Calculated properties

cadmium iodide, 2D form, in-plane ε_xx = ε_yy = +3%
functional: PBEsol+D3
ionization energy: 6.3 eV

ScSbSeTe2, sheet, +1% uniaxial strain along a shortest lattice vector, other dimensions held
functional: RPBE
remark: doubtful: the k-points may have missed a band edge, or a crossing of bands
ionization energy: 5.7 eV

ordered W0.5Mo0.5S2, 2D form, in the unit cell of WMoSe4
functional: revPBE
ionization energy: 5.5 eV

Cd2SnBr6 (cadmium tin bromide), 2D form, in the unit cell of Mg2SnBr6
functional: PBE+D3(BJ)
ionization energy: 6.5 eV

arsenic triselenide, 2D form
functional: PBEsol+D3
ionization energy: 5.2 eV

Bi2Al2As3I3, sheet
functional: optB88-vdW
remark: doubtful
ionization energy: 5.3 eV

CdInAlTe4 (cadmium indium aluminum telluride), 2D form
functional: DFT (PBE)
ionization energy: 4.5 eV

Pt3TeS2Se3, 2D form, in-plane ε_xx = ε_yy = -1%
functional: PBE0@PBE
ionization energy: 6.3 eV

HgZnI4, sheet
functional: DFT-LDA
ionization energy: 6.5 eV

AgBP2S6, 2D form, in-plane ε_xx = ε_yy = +0.75%
functional: DFT (PBEsol)
ionization energy: 5.8 eV

ordered W0.5Mo0.5Te2, 2D form
functional: DFT (PBEsol)
ionization energy: 4.8 eV

arsenic, 2D form, uniaxially strained in-plane by +3%, normal to a shortest lattice vector
functional: DFT-LDA
ionization energy: 4.3 eV